DFT results

- Sc₂O₃ (R3̄c, #167), uniaxial strain ε = -2% along [11̄00]: PBEsol average lateral strain 0.688 %